Formula; Theory; Remark; Result
interface between a-TaYO4 and GaN; dielectric-dependent PBE0; a learned potential made the glass; calculated band gap of the dielectric 5.93 eV
tetragonal Ca4Sb2O (001) on top of orthorhombic SrGd2O4 (001); r2SCAN+rVV10 with HSE06 band edges; 4f levels left out; "valence band lineup (Ca4Sb2O measured from SrGd2O4) 2.72 eV; conduction band lineup (Ca4Sb2O measured from SrGd2O4) -1.00 eV"
monoclinic TaON (100)/cubic C (100) interface; r2SCAN+rVV10; -; "ideal work of separation 3.41 J m-2; shortest interatomic distance across the interface 1.43 Å; interface dipole potential -0.568 eV"
CdSe/Cd0.25Mg0.75Se0.8125Te0.1875 heterojunction on Zn0.125Cd0.875Se(001); HSE06+SOC; -; "conduction band lineup (Cd0.25Mg0.75Se0.8125Te0.1875 measured from CdSe) 0.938 eV; valence band lineup (CdSe measured from Cd0.25Mg0.75Se0.8125Te0.1875) 0.221 eV; calculated band gap E_g of CdSe 1.37 eV; calculated band gap E_g of Cd0.25Mg0.75Se0.8125Te0.1875 2.53 eV"